DFT results

NaTm(CO3)2 (C2/c) was studied in r2SCAN shifted to the HSE06 gap, where its index of refraction at 36° to the a-axis for a wavelength of 589 nm equals 1.53, its principal refractive index at 589 nm (axis inclined 52° to c) equals 1.68 and its refractive index for 589 nm light polarised parallel to the b-axis equals 1.72.
Within r2SCAN+U shifted to the HSE06 gap, Ca2 Mn3 O12 Sr2 Ti1 (Pm) is found to have a refractive index along the a axis at 589 nm of 2.75, a refractive index for 589 nm light polarised parallel to the b-axis of 2.82 and an index of refraction along c at a wavelength of 589 nm of 2.84.
Within r2SCAN shifted to the HSE06 gap, Am2 B3 Na3 O9 (Amm2) is found to have a refractive index along the a axis at 589 nm of 1.75, a refractive index for 589 nm light polarised parallel to the b-axis of 1.74 and an index of refraction along c at a wavelength of 589 nm of 1.73.
TlAg5F6 (C2/m) was studied in r2SCAN shifted to the HSE06 gap, where its refractive index at 589 nm nearly parallel to a* equals 2.07, its principal refractive index at 589 nm (axis inclined 3° to c) equals 2.11 and its refractive index for 589 nm light polarised parallel to the b-axis equals 2.12.
Within r2SCAN+U shifted to the HSE06 gap, CsCeSn2Br8 (P-1) is found to have an index of refraction at 44° to the a-axis for a wavelength of 589 nm of 1.82, a principal refractive index at 589 nm (axis inclined 12° to c) of 1.88 and an index of refraction at 44° to the b-axis for a wavelength of 589 nm of 1.91.
Within r2SCAN+rVV10 shifted to the HSE06 gap, C2 N3 S3 (P2₁/c) is found to have a refractive index for 589 nm light polarised parallel to the b-axis of 0.09, an index of refraction at 28° to the a-axis for a wavelength of 589 nm of 2.23 and a principal refractive index at 589 nm (axis inclined 14° to c) of 2.85.
Within r2SCAN+U shifted to the HSE06 gap, CoGeAsO6 (C2/c) is found to have a refractive index for 589 nm light polarised parallel to the b-axis of 2.46, an index of refraction at 18° to the a-axis for a wavelength of 589 nm of 2.50 and a principal refractive index at 589 nm (axis inclined 18° to c) of 2.72.
Within r2SCAN+rVV10 shifted to the HSE06 gap, Ba1 Na1 Nb1 Se4 (P2₁/m) is found to have an index of refraction at 27° to the a-axis for a wavelength of 589 nm of 2.72, a refractive index for 589 nm light polarised parallel to the b-axis of 2.85 and a principal refractive index at 589 nm (axis inclined 45° to c) of 2.87.
O6 Sn2 Zr1 (P3̄1m) was studied in r2SCAN shifted to the HSE06 gap, where its n_o(589 nm) equals 2.04 and its index of refraction along c at a wavelength of 589 nm equals 1.99.
Cs2Pd(SO4)2 (P-1) was studied in r2SCAN shifted to the HSE06 gap, where its principal refractive index at 589 nm (axis inclined 26° to c) equals 1.56, its index of refraction at 26° to the b-axis for a wavelength of 589 nm equals 1.68 and its index of refraction at 25° to the a-axis for a wavelength of 589 nm equals 1.72.
RbSr2USe5 (Immm) was studied in r2SCAN+rVV10 shifted to the HSE06 gap, where its refractive index along the a axis at 589 nm equals 2.91, its refractive index for 589 nm light polarised parallel to the b-axis equals 3.05 and its index of refraction along c at a wavelength of 589 nm equals 3.06.
Within r2SCAN shifted to the HSE06 gap, Ca2 O6 Pu1 Sc1 (P2₁/c) is found to have a principal refractive index at 589 nm (axis inclined 19° to c) of 2.05, a refractive index for 589 nm light polarised parallel to the b-axis of 2.08 and an index of refraction at 15° to the a-axis for a wavelength of 589 nm of 2.08.
Within r2SCAN shifted to the HSE06 gap, KGd(SO4)2 (P-1) is found to have an index of refraction at 24° to the b-axis for a wavelength of 589 nm of 1.59, an index of refraction at 46° to the a-axis for a wavelength of 589 nm of 1.60 and an index of refraction at 47° to the a-axis for a wavelength of 589 nm of 1.61.
C₁₀H₁₂AgF₃N₂O₂ (P1̄) was studied in r2SCAN+rVV10 shifted to the HSE06 gap, where its principal refractive index at 589 nm approximately along b* equals 1.66, its principal refractive index at 589 nm (axis inclined 7° to c) equals 1.74 and its index of refraction at 22° to the a-axis for a wavelength of 589 nm equals 1.76.
Within r2SCAN+rVV10 shifted to the HSE06 gap, As1 Se3 Sr1 (P2₁/c) is found to have an index of refraction at 21° to the a-axis for a wavelength of 589 nm of 2.88, a refractive index for 589 nm light polarised parallel to the b-axis of 2.94 and a principal refractive index at 589 nm (axis inclined 56° to c) of 3.06.
C₄H₃KN₂O₂S (P2/c) was studied in r2SCAN+rVV10 shifted to the HSE06 gap, where its refractive index for 589 nm light polarised parallel to the b-axis equals 1.71, its index of refraction at 36° to the a-axis for a wavelength of 589 nm equals 1.96 and its principal refractive index at 589 nm (axis inclined 29° to c) equals 2.06.